First-principles data

[PBEsol] HfNb5N6 in P-6m2: electronic DOS in a window of about ±0.4 eV centered on the Fermi energy = 0.241 states/eV per atom
[PBEsol] WRe3B8 in Imm2, +1.2% biaxial strain in the (001) plane: electronic DOS in a window of about ±0.4 eV centered on the Fermi energy = 0.264 states/eV per atom, E_strain = 6.632 meV/atom, average in-plane stress (σ_xx + σ_yy)/2 (tensile > 0) = 9.986 GPa
[WC] V4FeS8 in F-43m: electronic DOS in a window of about ±0.4 eV centered on the Fermi energy = 0.617 states/eV per atom, spin polarization ratio near the Fermi energy = -16.67 %, maximum local spin moment = 3.312 Bohr magnetons
[PBEsol] Li8VO6 in R-3, +1.5% biaxial strain in the (0001) plane (remark: doubtful: the average over energy may be far from the value at the Fermi level itself, and can even change the other way): electronic DOS in a window of about ±0.4 eV centered on the Fermi energy = 0.242 states/eV per atom
[WC] SrMn4O8 in R-3m: electronic DOS in a window of about ±0.4 eV centered on the Fermi energy = 0.391 states/eV per atom, spin polarization ratio near the Fermi energy = -98.83 %, maximum local spin moment = 2.348 Bohr magnetons
[rSCAN] Au2CuInSn4 in Pmn21, at 0.5 GPa: electronic DOS in a window of about ±0.4 eV centered on the Fermi energy = 0.371 states/eV per atom
[optB86b-vdW] NbWMo2S8 in Imm2: electronic DOS in a window of about ±0.4 eV centered on the Fermi energy = 0.226 states/eV per atom
[rSCAN] Ti3VO8 in P-4m2, +1.6% uniaxial strain along [001] (remark: doubtful): electronic DOS in a window of about ±0.4 eV centered on the Fermi energy = 0.226 states/eV per atom, spin polarization ratio near the Fermi energy = 98.98 %
[PBEsol] ScCoTe in P4/nmm: electronic DOS in a window of about ±0.4 eV centered on the Fermi energy = 0.812 states/eV per atom, ΔE relative to the F-43m configuration = 619.3 meV/atom
[LDA] Ti8N5 in P-4m2: electronic DOS in a window of about ±0.4 eV centered on the Fermi energy = 0.572 states/eV per atom
[LDA] Co3Ni2Si10 in C2/m, -3% uniaxial strain along [100]: electronic DOS in a window of about ±0.4 eV centered on the Fermi energy = 0.213 states/eV per atom, E_strain = 9.607 meV/atom, axial stress under uniaxial loading (tensile positive) = -8.522 GPa
[r²SCAN] V3PdCd8 in P4/mmm (remark: not the ground state): electronic DOS in a window of about ±0.4 eV centered on the Fermi energy = 0.683 states/eV per atom, spin polarization ratio near the Fermi energy = 35.68 %, maximum local spin moment = 2.894 Bohr magnetons
[rSCAN] ordered Zr0.125Hf0.875Si in Pmmm, at 8 GPa: electronic DOS in a window of about ±0.4 eV centered on the Fermi energy = 0.434 states/eV per atom
[PBEsol] BeB12C2 in R-3m: electronic DOS in a window of about ±0.4 eV centered on the Fermi energy = 0.197 states/eV per atom
[r²SCAN] NiCu7In4 in P-3m1: electronic DOS in a window of about ±0.4 eV centered on the Fermi energy = 0.253 states/eV per atom
[LAK] Ta3Nb5N8 in P3m1: electronic DOS in a window of about ±0.4 eV centered on the Fermi energy = 0.061 states/eV per atom